An O atom (bonded to 2 In and 1 Zn; 2.81 Å from the defect) at an O vacancy holding one H (charge -1; as H on metal; the missing O was bonded to 1 In, 1 Ga and 1 Zn; nearest metals Zn at 2.0 Å, In at 2.1 Å, Ga at 2.2 Å, Ga at 2.6 Å and Ga at 2.9 Å) in amorphous InGaZnO₄ (a-InGaZnO₄) was studied in LAK on r2SCAN geometries (remark: such values missed their lab check; a learned potential made the glass; it may ionize in a larger cell; metals trap two of the electrons, and in HSE06 such forms are almost never as stable as charge +1), where its C_Q(¹⁷O) equals 4.98 MHz.